Simulation summary

reaction Al(Me-amd)(CH3)* → Al(CH3)* + Me-amd* on Ru(10-11), Me-amd: N,N'-dimethylacetamidinate by optB88-vdW//rev-vdW-DF2 (remark: this method puts whole depositions too far uphill) -> reaction energy (each species adsorbed separately) -0.27 eV